r2SCAN+rVV10 gives ordered W$_{0.25}$Mo$_{0.75}$Te$_{0.5}$Se$_{0.5}$S (P3m1) an electrons per atom (filled shells, W 5d) of 4.9, an electrons per atom (filled shells, Mo 4d) of 5.3, a band centre from the Fermi level (filled shells, Mo 4d) of -3.39 eV, an electrons per atom (filled shells, Te 5s) of 1.8, a band centre from the Fermi level (filled shells, Te 5s) of -11.63 eV and an electrons per atom (filled shells, Te 5p) of 4.0.

r2SCAN+rVV10 predicts that Sc5SiTe5 (C2/m) has an interband ε2 (3 eV) of 10 and an interband ε2 (5 eV) of 7.3.

r2SCAN + spin-orbit coupling predicts that SnF$_2$ (P4$_2$/mnm) has a r2SCAN gap with the coupling of 2.71 eV.

hybrid DFT (HSE06) gives C$_{10}$H$_{13}$ClN$_4$O (Cc) a computed band gap of 4.02 eV.